Simulation summary

crystal, space group, functional, K0 [GPa]
SO3, "P31, #144", r2SCAN+rVV10, 17